Q: What does rVV10 give for C10H6N4O4 (Fmmm, no. 69)?
A: The softest optical mode frequency at q = 0 (negative if unstable) is 81.89 cm⁻¹.

Task: estimate the SCAN+rVV10 result for ZrS2 (P63mc, no. 186) ((0001) plane strained biaxially by +1%, remaining dimensions unchanged).
Answer: calculated direct band gap 1.818 eV